- SiCl4 adsorbed on fluorinated bixbyite In2O3(111) with 10.1 F per nm², coverage 0.56 per nm², reacted: split into SiFCl2 (with F from the surface, on In and O) and 2 × Cl (on In), 2 Si-Cl bonds opened: RPBE-D3//r²SCAN+rVV10 (remark: not checked against measurements; one of several forms of this termination; other products may be lower) reactive chemisorption energy, gas-phase reference (negative = exothermic) -1.20 eV
- Si(nPr)Cl3 adsorbed on Ru(0001), with a quarter layer of O in hcp hollows (2×2), coverage 0.99 per nm², reacted: split into SiC3H7Cl (on O and Ru) and 2 × Cl (on Ru), 2 Si-Cl bonds opened: vdW-DF2 (remark: not checked against measurements; other products may be lower) reactive chemisorption energy, gas-phase reference (negative = exothermic) -1.47 eV
- InMe3 adsorbed on bare cubic TaN(100), distorted, coverage 0.65 per nm², reacted: split into InCH3 (on Ta) and 2 × CH3 (on Ta), 2 In-C bonds opened: rev-vdW-DF2 (remark: the same calculation in r2SCAN+rVV10 missed its lab check; the thin slab distorts; the surface is metastable, as it has a lower form; other products may be lower) reactive chemisorption energy, gas-phase reference (negative = exothermic) -2.66 eV
- SiH2Cl2 on a clean silicon (100) surface, p(2×2) reconstruction with asymmetric (buckled) dimers, coverage 0.85 per nm², reacted: split into SiH2Cl (on Si) and Cl (on Si), 1 Si-Cl bond opened: RPBE-D3//r²SCAN+rVV10 (remark: the same calculation in r2SCAN+rVV10 missed its lab check; other products may be lower) reactive chemisorption energy, gas-phase reference (negative = exothermic) -2.09 eV
- GaMe3 adsorbed on bare amorphous InGaZnO4, coverage 0.86 per nm², reacted: split into GaC2H6 (on O) and CH3 (on Ga), 1 Ga-C bond opened: HSE06-D3//r²SCAN+rVV10 (remark: not checked against measurements; one small patch, and a learned potential made the glass; other products may be lower) reactive chemisorption energy, gas-phase reference (negative = exothermic) -2.62 eV
- SiHCl3 adsorbed on hydroxylated bixbyite Y2O3(111), with 3.1 bridging OH per nm², coverage 0.52 per nm², reacted: split into SiHCl2 (on O) and Cl (on Y), 1 Si-Cl bond opened: HSE06-D3//r²SCAN+rVV10 (remark: not checked against measurements; other products may be lower) reactive chemisorption energy, gas-phase reference (negative = exothermic) -3.72 eV
- SiHMe3 adsorbed on Mo(110), with half a layer of O in threefold hollows (2×1), coverage 0.89 per nm², reacted: split into SiC3H9 (on O) and H (on Mo), 1 Si-H bond opened: r²SCAN+rVV10 (remark: not checked against measurements; other products may be lower) reactive chemisorption energy, gas-phase reference (negative = exothermic) -1.88 eV
- AlHMe2 adsorbed on bare α-Al2O3(0001), coverage 0.73 per nm², reacted: split into AlCH3 (on O), H (on Al) and CH3 (on Al), 1 Al-H and 1 Al-C bonds opened: ωB97M-V//r²SCAN+rVV10 (remark: not checked against measurements; counts from the monomer, though the vapour can be largely dimers) reactive chemisorption energy, gas-phase reference (negative = exothermic) -4.38 eV
- acetic acid adsorbed on aminated monoclinic HfO2(001), with 3.8 bridging NH2 and 3.8 bridging OH per nm², coverage 0.95 per nm², reacted: split into C2H3O2 (on Hf) and H (on N), 1 O-H bond opened: r²SCAN+rVV10 (remark: not checked against measurements; the surface is metastable, as it has a lower form; other products may be lower) reactive chemisorption energy, gas-phase reference (negative = exothermic) -1.85 eV
- BuPO3H2 adsorbed on dried amorphous SiO2, with strained, exposed Si and 1.4 free OH per nm², coverage 0.69 per nm², reacted: split into C4H10PO3 (on Si) and H (on O), 1 O-H bond opened: r²SCAN+rVV10 (remark: this method missed its lab check; one small patch, and a learned potential made the glass; the surface is metastable, as it has a lower form; other products may be lower) reactive chemisorption energy, gas-phase reference (negative = exothermic) -3.52 eV
- F2 adsorbed on bare NiSi(010), in the setting Pnma, whose b is the shortest axis, coverage 0.89 per nm², reacted: split into 2 × F (on Si), 1 F-F bond opened: RPBE (remark: not checked against measurements; the thin slab distorts; the surface is metastable, as it has a lower form) reactive chemisorption energy, gas-phase reference (negative = exothermic) -8.41 eV
- CO2 on the Si0.5Ge0.5(100) surface bearing OH on Si and H on Ge of every dimer in the alternate-side configuration, coverage 0.82 per nm², reacted: 1 of its O on 1 Si, its C on 1 Ge, inserted into a surface bond, and in the surface 1 Ge-Si bond opened: RPBE-D3//r²SCAN+rVV10 (remark: not checked against measurements; one random arrangement of the alloy; other products may be lower) reactive chemisorption energy, gas-phase reference (negative = exothermic) -0.28 eV
- HfCl4 on the bare niobium (110) surface, coverage 0.81 per nm², reacted: split into HfCl2 (on Nb) and 2 × Cl (on Nb), 2 Hf-Cl bonds opened: vdW-DF2 (remark: the same calculation in r2SCAN+rVV10 missed its lab check; other products may be lower) reactive chemisorption energy, gas-phase reference (negative = exothermic) -1.92 eV
- NH3 adsorbed on hydroxylated anatase TiO2(001), with 4.7 terminal OH per nm², coverage 0.78 per nm², reacted: NH4 (with H from the surface, unbound): ωB97M-V//r²SCAN+rVV10 (remark: not checked against measurements; the real surface's reconstruction is left out; other products may be lower) reactive chemisorption energy, gas-phase reference (negative = exothermic) -0.78 eV
- SiMe3(NHSiMe3) adsorbed on bare monoclinic ZrO2(-111), coverage 0.75 per nm², reacted: split into SiC3H9 (on O) and SiC3H10N (on Zr), 1 Si-N bond opened: ωB97M-V//r²SCAN+rVV10 (remark: not checked against measurements; other products may be lower) reactive chemisorption energy, gas-phase reference (negative = exothermic) -2.34 eV
- HNMe2 adsorbed on TiN(111), with a full layer of O in the places of the next N, and H on one O in three, coverage 1.08 per nm², reacted: C2H8N (with H from the surface, unbound): rev-vdW-DF2 (remark: not checked against measurements; an idealized termination; other products may be lower) reactive chemisorption energy, gas-phase reference (negative = exothermic) -1.09 eV